Simulation summary

According to r²SCAN+rVV10, a shorted capacitor of polar (Pca21) Hf0.5Zr0.5O2 (111) between Ru(0001) electrodes (6 cation planes thick, ordered alloy, hcp Ru strained to fit the film, abrupt single-domain model, polarization counted from cubic fluorite, with La in place of all the outermost cations and 1/2 O removed for each outermost cation at its top interface, polarized toward the top interface, planes counted from the interface that the polarization points away from) (remark: not checked against measurements) has a mean net Bader charge on the cations of cation layer 1 of 2.57 e, a mean net Bader charge on the cations of cation layer 2 of 2.67 e, a mean net Bader charge on the cations of cation layer 3 of 2.67 e, a mean net Bader charge on the cations of cation layer 4 of 2.67 e, a mean net Bader charge on the cations of cation layer 5 of 2.67 e and a mean net Bader charge on the cations of cation layer 6 of 1.94 e.
At the r²SCAN+rVV10 level, a zero-bias MIM junction of FE Hf0.5Zr0.5O2(001) (Pca2_1) with W(110) on both sides (8 cation planes thick, ordered alloy, bcc W strained to fit the film, abrupt single-domain model, polarization counted from cubic fluorite, with 1/6 O removed for each outermost cation at its top interface, polarized away from the top interface, planes counted from the interface that the polarization points away from) (remark: not checked against measurements) shows a mean net Bader charge on the cations of cation layer 1 of 2.40 e, a mean net Bader charge on the cations of cation layer 2 of 2.67 e, a mean net Bader charge on the cations of cation layer 3 of 2.67 e, a mean net Bader charge on the cations of cation layer 4 of 2.67 e, a mean net Bader charge on the cations of cation layer 5 of 2.67 e and a mean net Bader charge on the cations of cation layer 6 of 2.67 e.
According to r²SCAN+rVV10, a zero-bias MIM junction of FE Hf0.5Zr0.5O2(001) (Pca2_1) with Mo(110) on both sides (8 cation planes thick, ordered alloy, bcc Mo strained to fit the film, abrupt single-domain model, polarization counted from cubic fluorite, polarized from bottom to top, with one O vacancy between cation planes 6 and 7 from the bottom, on a site that is threefold in the bulk, one per 79 Å², neutral cell, planes counted from the interface that the polarization points away from) (remark: not checked against measurements) has a mean net Bader charge on the cations of cation layer 1 of 2.44 e, a mean net Bader charge on the cations of cation layer 2 of 2.67 e, a mean net Bader charge on the cations of cation layer 3 of 2.67 e, a mean net Bader charge on the cations of cation layer 4 of 2.67 e, a mean net Bader charge on the cations of cation layer 5 of 2.67 e and a mean net Bader charge on the cations of cation layer 6 of 2.53 e.
At the r²SCAN+rVV10 level, a short-circuited MIM structure (insulator: wurtzite AlN(0001), electrodes: WSi2(110)) (8 cation planes thick, tetragonal WSi2 strained to fit the film, abrupt single-domain model, planes counted from the interface that the polarization points away from) (remark: not checked against measurements; an electrode reconstructed) shows a mean net Bader charge on the cations of cation layer 1 of 2.39 e, a mean net Bader charge on the cations of cation layer 2 of 2.40 e, a mean net Bader charge on the cations of cation layer 3 of 2.40 e, a mean net Bader charge on the cations of cation layer 4 of 2.40 e, a mean net Bader charge on the cations of cation layer 5 of 2.40 e and a mean net Bader charge on the cations of cation layer 6 of 2.40 e.
According to r²SCAN+rVV10, a P4mm BaTiO3(001) ferroelectric capacitor with RuO2-terminated SrRuO3(001) top and bottom electrodes in short circuit (17 cation planes thick, ending in BaO, cubic perovskite SrRuO3 strained to fit the film, abrupt single-domain model, with La in place of all the outermost cations at its top interface, polarized away from the top interface, reached by spontaneous reversal from the opposite polarity, planes counted from the interface that the polarization points away from) (remark: not checked against measurements) has a mean net Bader charge on the cations of cation layer 1 of 2.16 e, a mean net Bader charge on the cations of cation layer 2 of 2.30 e, a mean net Bader charge on the cations of cation layer 3 of 1.56 e, a mean net Bader charge on the cations of cation layer 4 of 2.29 e, a mean net Bader charge on the cations of cation layer 5 of 1.56 e and a mean net Bader charge on the cations of cation layer 6 of 2.29 e.
At the r²SCAN+rVV10 level, a ferroelectric o-phase (Pca21) Hf0.5Zr0.5O2 (001) layer between two grounded Ta-terminated TaC (111) contacts (8 cation planes thick, ordered alloy, rock-salt TaC strained to fit the film, abrupt single-domain model, polarization counted from cubic fluorite, planes counted from the interface that the polarization points away from) (remark: not checked against measurements) shows a mean net Bader charge on the cations of cation layer 1 of 2.34 e, a mean net Bader charge on the cations of cation layer 2 of 2.66 e, a mean net Bader charge on the cations of cation layer 3 of 2.67 e, a mean net Bader charge on the cations of cation layer 4 of 2.67 e, a mean net Bader charge on the cations of cation layer 5 of 2.67 e and a mean net Bader charge on the cations of cation layer 6 of 2.67 e.
According to r²SCAN+rVV10, a shorted capacitor of wurtzite AlN (0001) between Ta(110) electrodes (8 cation planes thick, bcc Ta strained to fit the film, abrupt single-domain model, planes counted from the interface that the polarization points away from) (remark: not checked against measurements) has a mean net Bader charge on the cations of cation layer 1 of 2.39 e, a mean net Bader charge on the cations of cation layer 2 of 2.40 e, a mean net Bader charge on the cations of cation layer 3 of 2.40 e, a mean net Bader charge on the cations of cation layer 4 of 2.40 e, a mean net Bader charge on the cations of cation layer 5 of 2.40 e and a mean net Bader charge on the cations of cation layer 6 of 2.40 e.
At the r²SCAN+rVV10 level, a tetragonal P4mm KNbO3(001) slab between two Co-terminated CoAl(001) contacts held at the same potential (thickness 17 cation planes, terminated by KO, CoAl in the CsCl structure strained to match the ferroelectric, abrupt junctions, single-domain state, plane 1 at the interface that P points away from) (remark: not checked against measurements) shows a mean net Bader charge on the cations of cation layer 1 of 0.78 e, a mean net Bader charge on the cations of cation layer 2 of 2.83 e, a mean net Bader charge on the cations of cation layer 3 of 0.83 e, a mean net Bader charge on the cations of cation layer 4 of 2.86 e, a mean net Bader charge on the cations of cation layer 5 of 0.83 e and a mean net Bader charge on the cations of cation layer 6 of 2.86 e.
According to r²SCAN+rVV10, a wurtzite Al0.67Sc0.33N(0001) film sandwiched between C-terminated TaC(111) electrodes under short-circuit conditions (8 cation layers thick, ordered alloy with zigzag minority-cation chains, rocksalt TaC strained to match the film, abrupt interfaces, single domain, layers numbered from the interface the polarization points away from) (remark: not checked against measurements) has a mean net Bader charge on the cations of cation layer 1 of 2.19 e, a mean net Bader charge on the cations of cation layer 2 of 2.23 e, a mean net Bader charge on the cations of cation layer 3 of 2.23 e, a mean net Bader charge on the cations of cation layer 4 of 2.23 e, a mean net Bader charge on the cations of cation layer 5 of 2.23 e and a mean net Bader charge on the cations of cation layer 6 of 2.23 e.
At the r²SCAN+rVV10 level, a short-circuited TiC(001)/BaTiO3(001)/TiC(001) heterostructure with BaTiO3 in the tetragonal P4mm phase (17 cation planes thick, ending in TiO2, rock-salt TiC strained to fit the film, abrupt single-domain model, planes counted from the interface that the polarization points away from) (remark: not checked against measurements; the electrode is strained by up to 8.2%) shows a mean net Bader charge on the cations of cation layer 1 of 2.20 e, a mean net Bader charge on the cations of cation layer 2 of 1.57 e, a mean net Bader charge on the cations of cation layer 3 of 2.30 e, a mean net Bader charge on the cations of cation layer 4 of 1.56 e, a mean net Bader charge on the cations of cation layer 5 of 2.30 e and a mean net Bader charge on the cations of cation layer 6 of 1.56 e.
At the r²SCAN+rVV10 level, the short-circuited TiB2/wz-AlN/TiB2 heterostructure (Ti-terminated electrodes, all layers (0001)-oriented) (ferroelectric thickness 8 cation layers, mismatch strain applied to AlB2-type TiB2, abrupt junctions, one domain, layer 1 next to the electrode that P points away from) (remark: not checked against measurements) shows a mean net Bader charge on the cations of cation layer 1 of 2.38 e, a mean net Bader charge on the cations of cation layer 2 of 2.40 e, a mean net Bader charge on the cations of cation layer 3 of 2.40 e, a mean net Bader charge on the cations of cation layer 4 of 2.40 e, a mean net Bader charge on the cations of cation layer 5 of 2.40 e and a mean net Bader charge on the cations of cation layer 6 of 2.40 e.
At the r²SCAN+rVV10 level, a shorted capacitor of polar (Pca21) Hf0.5Zr0.5O2 (001) between Ti-ended TiN(111) electrodes (8 cation planes thick, ordered alloy, rock-salt TiN strained to fit the film, abrupt single-domain model, polarization counted from cubic fluorite, with 1/2 F added for each outermost cation at its top interface, polarized toward the top interface, planes counted from the interface that the polarization points away from) (remark: not checked against measurements) shows a mean net Bader charge on the cations of cation layer 1 of 2.20 e, a mean net Bader charge on the cations of cation layer 2 of 2.67 e, a mean net Bader charge on the cations of cation layer 3 of 2.67 e, a mean net Bader charge on the cations of cation layer 4 of 2.67 e, a mean net Bader charge on the cations of cation layer 5 of 2.67 e and a mean net Bader charge on the cations of cation layer 6 of 2.67 e.
At the r²SCAN+rVV10 level, a polar orthorhombic Hf0.5Zr0.5O2(111) thin film (space group Pca2_1) with iridium (111) top and bottom electrodes shorted together (cation-ordered monodomain film of 4 cation layers, fcc Ir electrodes strained to the film lattice, sharp interfaces, P relative to cubic fluorite, layer index increasing along P) (remark: not checked against measurements) shows a mean net Bader charge on the cations of cation layer 1 of 2.60 e, a mean net Bader charge on the cations of cation layer 2 of 2.67 e, a mean net Bader charge on the cations of cation layer 3 of 2.67 e and a mean net Bader charge on the cations of cation layer 4 of 2.55 e.
At the r²SCAN+rVV10 level, a shorted capacitor of wurtzite AlN (0001) between Co(0001) electrodes (8 cation planes thick, hcp Co strained to fit the film, abrupt single-domain model, planes counted from the interface that the polarization points away from) (remark: not checked against measurements; an electrode reconstructed) shows a mean net Bader charge on the cations of cation layer 1 of 2.40 e, a mean net Bader charge on the cations of cation layer 2 of 2.40 e, a mean net Bader charge on the cations of cation layer 3 of 2.40 e, a mean net Bader charge on the cations of cation layer 4 of 2.40 e, a mean net Bader charge on the cations of cation layer 5 of 2.40 e and a mean net Bader charge on the cations of cation layer 6 of 2.40 e.
According to r²SCAN+rVV10, a short-circuited CoSi2(001)/Hf0.5Zr0.5O2(001)/CoSi2(001) capacitor with a ferroelectric Pca2_1 film and Co-terminated electrodes (8 cation planes thick, ordered alloy, fluorite-type CoSi2 strained to fit the film, abrupt single-domain model, polarization counted from cubic fluorite, polarized from bottom to top, with one O vacancy in the outermost layer at the top interface, one per 53 Å², neutral cell, planes counted from the interface that the polarization points away from) (remark: not checked against measurements; the electrode is strained by up to 5.1%) has a mean net Bader charge on the cations of cation layer 1 of 2.61 e, a mean net Bader charge on the cations of cation layer 2 of 2.67 e, a mean net Bader charge on the cations of cation layer 3 of 2.67 e, a mean net Bader charge on the cations of cation layer 4 of 2.67 e, a mean net Bader charge on the cations of cation layer 5 of 2.67 e and a mean net Bader charge on the cations of cation layer 6 of 2.67 e.
According to r²SCAN+rVV10, a ferroelectric o-phase (Pca21) ZrO2 (001) layer between two grounded Hf-terminated HfN (111) contacts (film: 8 cation layers, electrodes: rock-salt HfN strained to film, model: abrupt and single-domain, P reference: cubic fluorite, layer numbering: from the interface P points away from) (remark: not checked against measurements) has a mean net Bader charge on the cations of cation layer 1 of 2.24 e, a mean net Bader charge on the cations of cation layer 2 of 2.67 e, a mean net Bader charge on the cations of cation layer 3 of 2.68 e, a mean net Bader charge on the cations of cation layer 4 of 2.68 e, a mean net Bader charge on the cations of cation layer 5 of 2.68 e and a mean net Bader charge on the cations of cation layer 6 of 2.67 e.